Calculated properties

Calculations on the decomposition of surface-bound RhCl(CO)2 to surface-bound Rh(CO)2 and Cl on Rh(111) with 4.0 coadsorbed NH per nm² (1.01 nm² cell) with optB88-vdW//rev-vdW-DF2 (remark: the same calculation in rev-vdW-DF2 missed its lab check on clean surfaces' barriers) yield an activation energy (Ea) relative to the adsorbed reactant state of 0.53 eV, a transition-state energy relative to the gas-phase reactant of -2.91 eV and a TS energy shift, covered minus clean surface, gas-referenced of 0.39 eV.

Calculations on cleavage of chlorine from surface-bound MoOCl3, with MoOCl2 and Cl both staying adsorbed, on tetragonal MoSi2(112) terminated by silicon with rev-vdW-DF2 (remark: this method missed its lab check; it probably has a faster way to split) yield an activation energy (Ea) relative to the adsorbed reactant state of 0.04 eV and a transition-state energy relative to the gas-phase reactant of -3.10 eV.

Calculations on the reaction CH2NC* → CH2* + CN* on Ni-terminated δ-Ni2Si(100) (axes b < a < c) with rev-vdW-DF2 (remark: this method missed its lab check) yield an activation energy (Ea) relative to the adsorbed reactant state of 0.73 eV.

With RPBE//rev-vdW-DF2, we obtain for HCN_ads → CN_ads + H_ads on silicon-terminated TiSi2(111) with the C54 structure an activation energy (Ea) relative to the adsorbed reactant state of 1.40 eV and a transition-state energy relative to the gas-phase reactant of 0.65 eV.

With r²SCAN+rVV10//rev-vdW-DF2, we obtain for the reaction Ti(N(CH3)2)CpN* → TiCpN* + N(CH3)2* on N/Ti-terminated TiN(100) (remark: the same calculation in rev-vdW-DF2 missed its lab check) an activation energy (Ea) relative to the adsorbed reactant state of 1.82 eV.

With optB88-vdW//rev-vdW-DF2, we obtain for the reaction cyclo[C(C(C)(CH3))CHCC(C)CHCH]* → cyclo[C(C(C)(CH2))CHCC(C)CHCH]* + H* on Ru(10-11) (remark: the same calculation in rev-vdW-DF2 missed its lab check) an activation energy (Ea) relative to the adsorbed reactant state of 0.98 eV.

With RPBE//rev-vdW-DF2, we obtain for O loss from CH3NC(CH3)(O)NCH3* to give Me-amd* + O* on the Ir(111) facet (Me-amd: N,N'-dimethylacetamidinate) an activation energy (Ea) relative to the adsorbed reactant state of 0.40 eV.

Calculations on the dissociation of adsorbed MoCl into adsorbed Mo and Cl on Mo(110) with optB88-vdW//rev-vdW-DF2 (remark: the same calculation in rev-vdW-DF2 missed its lab check) yield an activation energy (Ea) relative to the adsorbed reactant state of 0.09 eV.

With optB88-vdW//rev-vdW-DF2, we obtain for the reaction CH3F* → CH3* + F* on Si-terminated CoSi2(111) (remark: the same calculation in rev-vdW-DF2 missed its lab check; only an estimate, as no saddle converged) an activation energy (Ea) relative to the adsorbed reactant state of 0.40 eV and a transition-state energy relative to the gas-phase reactant of 0.17 eV.

Calculations on CH2CHCHC(ads) → CHCHCHC(ads) + H(ads) on the W(110) surface with RPBE//rev-vdW-DF2 yield an activation energy (Ea) relative to the adsorbed reactant state of 0.27 eV.

Calculations on the decomposition of adsorbed SiO to O and Si adatoms over aluminum-terminated gamma-TiAl(110) with optB88-vdW//rev-vdW-DF2 (remark: the same calculation in rev-vdW-DF2 missed its lab check; the saddle has no imaginary mode on a rigid slab) yield an activation energy (Ea) relative to the adsorbed reactant state of 0.06 eV and a transition-state energy relative to the gas-phase reactant of -2.95 eV.

With r²SCAN+rVV10//rev-vdW-DF2, we obtain for the reaction AlCpI2* → AlI2* + (Cp)* on Al/Ir-terminated IrAl(110) (remark: the same calculation in rev-vdW-DF2 missed its lab check; further bonds break past the saddle) an activation energy (Ea) relative to the adsorbed reactant state of 0.87 eV and a transition-state energy relative to the gas-phase reactant of -3.22 eV.

With RPBE//rev-vdW-DF2, we obtain for the reaction Sc(acac)* → Sc(CH3C(O)CHC(CH2)O)* + H* on Al/Sc-terminated Al3Sc(111) (acac: acetylacetonate) an activation energy (Ea) relative to the adsorbed reactant state of 1.20 eV.

Calculations on the reaction Co(tmeda)Cl2* → CoCl2* + tmeda* on Co(0001) (tmeda: tetramethylethylenediamine) with optB88-vdW//rev-vdW-DF2 (remark: the same calculation in rev-vdW-DF2 missed its lab check; a bond is so stretched that an adsorbate may be little more than its pieces; a lower path, on which other bonds change too, may exist; the barrier may be far too high, as the path may not begin at the reactant's lowest pose; it probably has a faster way to split; only an estimate, as no saddle converged) yield an activation energy (Ea) relative to the adsorbed reactant state of 1.89 eV.

Calculations on the MoO(NH)(ad) → Mo(OH)N(ad) step on the Mo/N termination of β-Mo2N(001) with optB88-vdW//rev-vdW-DF2 (remark: the same calculation in rev-vdW-DF2 missed its lab check) yield an activation energy (Ea) relative to the adsorbed reactant state of 2.83 eV.

Calculations on the rearrangement of adsorbed Ta(NH)Cl5 to adsorbed Ta(HCl)NCl4 on the N-terminated (10-11) surface of ε-TaN with rev-vdW-DF2 (remark: this method missed its lab check; the path may rise further; only an estimate, as no saddle converged; the top lies below the separated reactants or products) yield an activation energy (Ea) relative to the adsorbed reactant state of 0.62 eV.

With RPBE//rev-vdW-DF2, we obtain for the reaction AlCpCl2* → AlCl2* + (Cp)* on Al-terminated θ-CuAl2(001) an activation energy (Ea) relative to the adsorbed reactant state of 0.59 eV and a transition-state energy relative to the gas-phase reactant of -0.20 eV.

With RPBE//rev-vdW-DF2, we obtain for SiClF2(a) → SiClF(a) + F(a) on NiSi(111)-Ni/Si an activation energy (Ea) relative to the adsorbed reactant state of 0.85 eV.